{"formula": "HfZr4Ag", "sg": "P4/mmm", "case": "neutral Hf vacancy, 24-atom cell, from the pure elements", "xc": "optB88-vdW", "remark": "doubtful: it includes the strain energy of another functional's geometry", "defect formation enthalpy ΔHf [eV]": 2.06}
{"formula": "tetragonal copper germanide (Cu2Ge)", "sg": "P4/nmm, No. 129", "case": "Cu_{Ge}^{×} center, 24-atom host supercell, Cu-rich regime", "xc": "BEEF-vdW", "remark": "doubtful: it includes the strain energy of another functional's geometry", "defect formation enthalpy ΔHf [eV]": 0.62}
{"formula": "Tl2SiSe3", "sg": "P-1", "case": "neutral Se vacancy (site 2 of 3), 36-atom cell, from the pure elements", "xc": "DFT (PBEsol)", "defect formation enthalpy ΔHf [eV]": 1.84}
{"formula": "tetragonal lanthanum rhodium gallium silicide (La2Rh3GaSi4)", "sg": "P-4m2, No. 115", "case": "v_{Rh}^{×} center (5-fold site), 30-atom supercell, referenced to the pure elements", "xc": "TM", "remark": "doubtful: it includes the strain energy of another functional's geometry", "defect formation enthalpy ΔHf [eV]": 2.34}